Calculated properties

Compound, Symmetry, Case, Method, Remark, Result
Al5NiPdCa, "Imm2, #44", "neutral calcium-site vacancy (V(Ca)), calculated in a cell of 32 atoms", DFT (PBEsol), -, density of states within about 0.4 eV of the Fermi energy 0.397 states/eV per atom
CoRu2Sc3, "C2/m, #12", "iron-for-ruthenium substitution (Fe(Ru)), 1 in every 8 substituted", DFT (PBEsol), -, substitution energy E_sub 1.0 eV
Bi2La3S(11-20) surface, "P-3m1, #164", film thickness 8.9 Å, SCAN+rVV10, doubtful, E_vac − E_F 3.3 eV
In4PtSr(110) surface, "Cmcm, #63", film thickness 13.2 Å, HSE06 hybrid DFT, -, theoretical band gap 0.0 eV
Pt2Au, P-3m1, -, DFT (PBEsol), -, E_form 0.0 eV atom⁻¹
InZnBa(010) surface, "C2/m, #12", film thickness 10.0 Å, DFT (PBEsol), -, density of states within about 0.2 eV of the Fermi energy 0.687 states/eV per atom
Sn2HgCd3Si2P8, "C2, #5", -, HSE06 hybrid DFT, doubtful: it includes the strain energy of another functional's geometry, mixing enthalpy with respect to Ama2 Hg2SnSiP4 and Ama2 Cd2SnSiP4 -0.242 meV atom⁻¹
CuGeO3, -, isolated sheet, BLYP, -, maximum spin magnetic moment on a single atom 0.599 μB
L12 PtNi3, Pm-3m, -, HSE06 hybrid DFT, -, density of states within about 0.2 eV of the Fermi energy 0.429 states/eV per atom; spin polarization P close to the Fermi level -41.43 %; maximum spin magnetic moment on a single atom 0.942 μB
Zr4Hf2Sc(10-11) surface, "R-3m, #166", film thickness 8.2 Å, PET-OMAD-S (machine-learned potential), -, surface formation energy 1.6 J/m^2
M-type TaGdO4, "C2/c, #15", "europium-for-gadolinium substitution (Eu(Gd)), 1 in every 4 substituted", PBEsol+U, -, net spin magnetic moment per cell 27 μB; maximum spin magnetic moment on a single atom 6.847 μB
Cs2SeF2Cl4, "I4/mmm, #139", "oxygen-for-chlorine substitution (O(Cl)), 1 in every 16 substituted", r2SCAN meta-GGA, -, net spin magnetic moment per cell 1 μB; maximum spin magnetic moment on a single atom 0.301 μB
CoGdSi3, "I4mm, #107", "aluminum-for-silicon substitution (Al(Si)) (5-fold site), 1 in every 15 substituted", r2SCAN meta-GGA, -, substitution energy E_sub 0.4 eV
Rh2YLaGe4, "C2/m, #12", -, HISS, -, density of states within about 0.4 eV of the Fermi energy 0.285 states/eV per atom
FeRhS4, P21/c, "(010) surface, 5.5 Å film", r2SCAN meta-GGA, doubtful: it includes the strain energy of another functional's geometry, surface formation energy 0.7 J/m^2
ZnFeZr6, "C2/m, #12", "neutral zirconium-site vacancy (V(Zr)) (12-fold site), calculated in a cell of 32 atoms", r2SCAN meta-GGA, -, density of states within about 0.4 eV of the Fermi energy 1.015 states/eV per atom; spin polarization P close to the Fermi level -3.76 %; net spin magnetic moment per cell 4.442 μB; maximum spin magnetic moment on a single atom 2.200 μB
MgFe2O4, P2/m, "Mn substituting for Fe, 1 in 8", DFT (PBEsol), -, "a-axis lattice constant 5.184 angstrom; unit-cell edge length b 3.058 angstrom; unit-cell parameter c 5.204 angstrom; doped-site bond distance d_avg, averaged over the 4 nearest neighbours 1.816 angstrom; atomic volume change ΔΩ/Ω_0 -0.211 %"
CaSc2Zn9, C2/m, -, r2SCAN+D3(BJ), -, E_form -0.3 eV atom⁻¹
Al7PAs6, R3m, "neutral Al-on-As antisite (site 5 of 6), 42-atom cell, from the pure elements", DFT (PBEsol), doubtful, formation energy 3.7 eV
Al6CuPt3(11-20) surface, "P3m1, #156", film thickness 4.2 Å, DFT (PBEsol), doubtful, density of states within about 0.2 eV of the Fermi energy 0.439 states/eV per atom
Mo3Ti5C2N2, "C2, #5", -, DFT-LDA, -, density of states within about 0.4 eV of the Fermi energy 0.649 states/eV per atom
HNiOCl, "Cm, #8", -, LDA+U, -, maximum spin magnetic moment on a single atom 1.674 μB
Cu3Au4, "I4/mmm, #139", "neutral copper-site vacancy (V(Cu)) (13-fold site), calculated in a cell of 35 atoms", r2SCAN+SOC, -, density of states within about 0.4 eV of the Fermi energy 0.299 states/eV per atom
Mo2Ta2S5Se3, "P3m1, #156", "neutral sulfur on the selenium site (S(Se)) (site 2 of 3), calculated in a cell of 48 atoms", r2SCAN+D3(BJ), "doubtful: the cells may differ in a second way, such as a distortion that only some of them made, so their differences needn't come from the stated change", maximum host-atom displacement 0.063 angstrom
BaGe7As3P9, "P1, #1", -, r2SCAN meta-GGA, -, mass per unit volume 4.244 g/cm3; mean nearest-neighbour (NN) spacing 2.346 angstrom; a-axis lattice constant 8.046 angstrom; unit-cell edge length b 8.062 angstrom; unit-cell parameter c 8.082 angstrom; mean interatomic distance between phosphorus and its 3 nearest neighbouring atoms 2.334 angstrom
YTe2, "P4/nmm, #129", "neutral tellurium-site vacancy (V(Te)) (5-fold site), calculated in a cell of 24 atoms", HSE06 hybrid DFT, -, density of states within about 0.4 eV of the Fermi energy 0.315 states/eV per atom
Ga2NiRh3(11-20) surface, "P-3m1, #164", film thickness 6.3 Å, r2SCAN meta-GGA, doubtful, density of states within about 0.2 eV of the Fermi energy 0.444 states/eV per atom
BaI2O6, "C2/c, #15", -, sX-LDA, -, theoretical direct band gap 4.928 eV
AuBa2Sb, "P4/mmm, #123", -, HSE06 hybrid DFT, -, density of states within about 0.4 eV of the Fermi energy 0.281 states/eV per atom; G_VRH 18.43 GPa; polycrystalline Young's modulus (Hill) 46.42 GPa; elastic stiffness coefficient c11 54.73 GPa; elastic stiffness coefficient c12 20.45 GPa; elastic stiffness coefficient c13 19.74 GPa
Y2Mo2Ge2C, -, "(100) film, about 9 Å thick (on the ordered crystal's own axes), with Nb for the outermost Mo", DFT (PBEsol), -, mean nearest-neighbour (NN) spacing 2.304 angstrom; separation of the outermost nuclei along the surface normal 8.254 angstrom; distance from a substituted site to the nearest host atom in the film 1.928 angstrom
Ni2Ti3Si4, "C2/m, #12", "silver-for-nickel substitution (Ag(Ni)), 1 in every 8 substituted", DFT-LDA, -, density of states within about 0.4 eV of the Fermi energy 0.536 states/eV per atom
RuLaBa2S5O, "I4mm, #107", -, r2SCAN meta-GGA, not the ground state, magnetic moment per atom 0.3 μ_B/atom